Computed values

Calculations on Pd2 Ti1 [I4/mmm] (uniaxially strained by +3% along [100], zero transverse strain) with MS2 yield a density of states within about 0.2 eV of the Fermi energy of 0.667 states/eV per atom and an average v_F of 3.404 10⁵ m/s. With r2SCAN, we obtain for α-NiMoO4 [C2/m] (+1.6% biaxial strain in the (100) plane) a cell volume per atom of 12.3 Å³/atom. With PBEsol, we obtain for Au1 Ca1 O2 [Cmmm] (in the unit cell of SrAuO2) a bulk elastic modulus of 62 GPa. Calculations on Ge5 Mg2 O8 Zn1 [P4mm] with r2SCAN+rVV10 yield a length of lattice vector a of 3.733 angstrom, a ρ of 4.615 g cm⁻³, an avg. NN distance r_NN of 2.023 angstrom, a shortest O–neighbor distance in the first coordination shell of 1.900 angstrom and a distance from oxygen to the furthest atom in its first coordination sphere of 2.123 angstrom. Calculations on ordered Hf0.25Zr0.75CoPtIn [P-43m] (parallel spins) with HSE06 yield a calculated E_g of 0.00 eV. With vdW-DF2, we obtain for As1 Fe4 La2 N2 P1 [Amm2] (ferromagnetically ordered) a cell volume per atom of 15.2 Å³/atom. Calculations on hexagonal SrNiO3 with revM06 yield a calculated minimum direct band gap of 5.165 eV and a median optical transition energy E_med of 7.724 eV. Calculations on Zn2InSn2 [I4/mmm] with r2SCAN-L yield a density of states within about 0.2 eV of the Fermi energy of 0.375 states/eV per atom. With vdW-DF-cx, we obtain for As3 Sc2 Y1 [I4/mmm] a cell volume per atom of 21.5 Å³/atom. Calculations on B3 In4 P7 [Imm2] with PET-MAD-S 1.6 (machine-learned potential) yield a formation enthalpy of -0.11 eV per atom. Calculations on H6 Ir1 Y1 [R-3m] with PET-OMat-S (machine-learned potential) yield a cell volume per atom of 8.4 Å³/atom. With PBEsol, we obtain for Al1 Co1 Cu1 Ru1 [P4mm] a density of states within about 0.2 eV of the Fermi energy of 1.169 states/eV per atom, an average v_F of 2.595 10⁵ m/s, a spin polarization near E_F of -38.50 %, a G_H of 83.59 GPa, a Young's modulus (Voigt–Reuss–Hill average) of 220.5 GPa and an elastic constant C11 of 238.6 GPa.